tetragonal (P42/nmc) ZrO2 with Al on 6.25% of the cation sites, Ce on 3.12% of the cation sites and compensating vacancies on 1.56% of the O sites (stress-free, one quasi-random Zr29Al2CeO63 cell) was studied in r2SCAN+rVV10 (remark: this method missed its lab check), where its energy difference from the polar Pca2_1 phase, E − E(Pca2_1) equals -29.1 meV per formula unit.
W(CO)6 adsorbed on bare W(110) (coverage 0.88 per nm², intact) was studied in r2SCAN+rVV10 (remark: partly dissociated, with a bond stretched by over 18%; at best metastable, as a reacted form is lower in r2SCAN+rVV10), where its total Bader charge summed over the adsorbate atoms, net of nuclear charge equals -3.45 e and its ΔΦ equals 0.12 eV.
Li on Zr's site in monoclinic ZrO2 (space group P21/c) (net spin 1 μB at charge 0 and 0 μB at charge -1) was studied in HISS (remark: the host also self-traps holes; such barriers missed their lab check, and real ones can be far lower), where its hole capture barrier from Marcus theory (initial charge state -1) equals 0.02 eV.
Within B2GP-PLYP-D3(BJ)//ωB97X-D3(BJ), ZrO(OH)2 → Zr(OH)2 + O (gas phase) (remark: not checked against measurements; a ground state's spin is unsure) is found to have a D_0 of 7.59 eV.
One impact of a neutral 14.3 eV Xe atom on bare Pt(111) (incident at 45° from the normal, on a line that passes 1.71 Å from Pt at the top and 0.47 Å from Pt at the top, slab at 0 K, depths below the host's highest atom, negative above it) was studied in r2SCAN molecular dynamics (remark: one trajectory, not a mean), where its instantaneous projectile kinetic energy (t = 1.3 fs) equals 14.36 eV, its instantaneous projectile kinetic energy (t = 16.5 fs) equals 14.39 eV, its instantaneous projectile kinetic energy (t = 30.6 fs) equals 14.41 eV, its instantaneous projectile kinetic energy (t = 44.8 fs) equals 14.32 eV, its instantaneous projectile kinetic energy (t = 59 fs) equals 13.92 eV and its instantaneous projectile kinetic energy (t = 73.7 fs) equals 11.95 eV.
Al at the Σ7 (0001) twist grain boundary in hcp Ru (one solute atom per 1.33 nm²) was studied in DFT-r2SCAN (remark: this method missed its lab check), where its solute segregation energy to the lowest-energy site from a substitutional site in bulk Ru (negative if bound) equals -0.57 eV.
Within DFT-r2SCAN, Cu at the Σ9 (221)[1-10] symmetric tilt grain boundary in fcc Rh (1.15 solute atoms per nm²) (remark: this method missed its lab check) is found to have an impurity segregation energy at its preferred segregation site, relative to its preferred site in bulk rhodium (negative if bound) of -0.13 eV.
Within CCSD(T)//ωB97X-D3(BJ), gaseous Ru(CO)(PF3) (name: carbonyl(trifluorophosphine)ruthenium) (remark: not checked against measurements; a ground state's spin is unsure) is found to have a vertical ionization energy of 7.81 eV, an AIE of 7.50 eV, an EA_v of 1.13 eV and an adiabatic EA of 1.54 eV.
Si-doped antipolar orthorhombic Pbca ZrO2 with 6.25% of the cation sites occupied by Si (clamped to the polar phase's (111) plane at +3% biaxial strain, in its own lowest orientation, one quasi-random Zr30Si2O64 cell) was studied in r2SCAN+rVV10, where its CN_eff(Si) equals 4.3, its average bond length lav of Si equals 1.723 Å, its CN_eff(Zr) equals 6.6, its average bond length lav of Zr equals 2.163 Å, its CN_eff(O) equals 3.1 and its average bond length lav of O equals 2.107 Å.
an interstitial O2 molecule in amorphous InGaZnO4 of low density (5.53 g/cm³) (at a site beside a void where it rests at charge 0 as a triplet O2 molecule, with O bonded to no metal, and O bonded to Zn at 2.28 Å) was studied in DFT-HSE06 (remark: a learned potential made the glass; not checked against measurements, and a related check on crystals missed; one site in one model), where its transition level ε(0/2-) measured down from the CBM equals 0.46 eV, its transition level ε(0/-) measured down from the CBM equals 0.79 eV and its transition level ε(-/2-) measured down from the CBM equals 0.13 eV.
An O atom (bonded to 3 In and 1 Zn at 1.94 to 2.27 Å) in amorphous mixed oxide of indium, gallium and zinc in the atomic proportions 4:2:3 (defect-free, quenched sample 5) was studied in r2SCAN with semicore states (remark: such values missed their lab check; a learned potential made the glass), where its ¹⁷O NMR quadrupolar coupling parameter C_Q equals -1.82 MHz.
an unsupported 6-cation-layer (100) slab cleaved from ferroelectric o-Hf0.5Zr0.5O2 (Pca21) (polar axis c, Hf and Zr in alternate planes, 1×2 cell, bare, doped with 1 Ge for Hf per 51 Å² cell, dopants in the outermost cation layer at the face with the lower vacuum level before doping) was studied in one-shot HSE06 on r2SCAN+rVV10 orbitals and geometries (remark: not checked against measurements; the doped film is only metastable; the k-mesh can miss a band edge), where its ionisation energy (face with the higher vacuum level before doping) equals 8.36 eV, its ionisation energy (face with the lower vacuum level before doping) equals 8.09 eV, its electron affinity (face with the higher vacuum level before doping) equals 2.99 eV, its electron affinity (face with the lower vacuum level before doping) equals 2.73 eV and its calculated band gap Eg (counting any surface states) equals 5.4 eV.
Within RPBE at r2SCAN's lattice, a defect pair of Ti on the Hf site and N on the O site in monoclinic HfO2 (space group P21/c) (charge +2, at a 3-fold site of O, C1 symmetry) is found to have a N–O bond length at the defect of 1.385 Å.
Within scalar-relativistic r2SCAN, a pair of neutral Sr and I atoms in vacuum (lowest electronic state found) is found to have a highest occupied one-electron energy level at an internuclear separation of 2.4 Å of -3.29 eV and a highest occupied one-electron energy level at an internuclear separation of 2.6 Å of -3.45 eV.
a Si dangling bond back-bonded to three C atoms near the SiO2/4H-SiC(11-20) interface (0.8 Å into the 4H-SiC from interface 1, Fermi level at the VBM of 4H-SiC, against H2 molecules) was studied in DFT-r2SCAN (remark: one site in one model; not checked against measurements), where its E^f (q = +1), H-passivated site as reference equals 0.45 eV, its E^f (q = 0), H-passivated site as reference equals 1.57 eV and its E^f (q = -1), H-passivated site as reference equals 3.99 eV.
the Ir(100) slab with a single P-for-Ir substitution at 3.8 Å depth was studied in r2SCAN+rVV10 on rescaled rev-vdW-DF2 geometries (remark: the same calculation in rev-vdW-DF2 missed its lab check on pure metals; the real surface reconstructs, unlike this one), where its substitution energy E_sub with PH3 gas minus 3/2 H2 as the P reservoir and solid Ir as the Ir reservoir equals 1.36 eV.